Mg4 Ni1 Sc5 in P4/mmm, (110) surface plane, 9.0 Å film by r2SCAN+rVV10 => DOS near E_F (about ±0.2 eV) 1.034 states/eV per atom, spin polarization ratio near the Fermi energy 19.45 %, largest atomic spin magnetic moment 0.487 μ_B
Fe3Pt2, (001) film, about 9 Å thick ({100} on the underlying cubic axes) by MVS => DOS near E_F (about ±0.2 eV) 0.784 states/eV per atom, spin polarization ratio near the Fermi energy -62.41 %, largest atomic spin magnetic moment 3.247 μ_B
In1 Pt8 in I4/mmm, (001) surface plane, 3.9 Å film by DFT-PBEsol => DOS near E_F (about ±0.2 eV) 1.258 states/eV per atom
ordered Sc2AgIn0.5Al0.5 in R-3m by EV93 => DOS near E_F (about ±0.2 eV) 0.825 states/eV per atom
LaNiCuSi2, (100) film, about 8 Å thick (on the ordered crystal's own axes), with Ag for the outermost Cu by DFT-r2SCAN => DOS near E_F (about ±0.2 eV) 0.516 states/eV per atom
Ir3 Zn1 in I4/mmm, (100) surface plane, 9.6 Å film by vdW-DF3-opt2 => DOS near E_F (about ±0.2 eV) 0.991 states/eV per atom
Sc2SbTe in R-3m, (11-20) surface, 6.2 Å film by DFT (LDA) => DOS near E_F (about ±0.2 eV) 0.614 states/eV per atom
Sc6 Sn1 Zn5 in Cmmm, (010) surface plane, 21.3 Å film by DFT (LDA) => DOS near E_F (about ±0.2 eV) 1.017 states/eV per atom
Nb3 Si2 in P4/mbm, (100) surface plane, 10.1 Å film by optB88-vdW => DOS near E_F (about ±0.2 eV) 0.730 states/eV per atom
Ag8 Ga1 in I4/mmm, (110) surface plane, 12.1 Å film by SG4 => DOS near E_F (about ±0.2 eV) 0.298 states/eV per atom
Al5 Cu2 Ni2 Ru1, (110) film, about 8 Å thick (on the ordered crystal's own axes), with Ti for the outermost Al by DFT-r2SCAN => DOS near E_F (about ±0.2 eV) 0.562 states/eV per atom
Ca1 Cu1 Mg1 in P4/nmm, (100) surface plane, 16.9 Å film by DFT-r2SCAN => DOS near E_F (about ±0.2 eV) 0.648 states/eV per atom
NiAuSnBi in P3m1, (11-20) surface, 4.2 Å film by DFT-PBEsol => DOS near E_F (about ±0.2 eV) 0.596 states/eV per atom
Pt5 Ti1, (100) film, about 10 Å thick, with Ir for the outermost Pt by DFT-PBEsol => DOS near E_F (about ±0.2 eV) 1.178 states/eV per atom
Mo1 V1 in Fd-3m, (110) surface plane, 4.3 Å film by v2-sregTM => DOS near E_F (about ±0.2 eV) 1.558 states/eV per atom
Ba1 Ca1 La1 in P4/nmm by DFT-r2SCAN => DOS near E_F (about ±0.2 eV) 1.318 states/eV per atom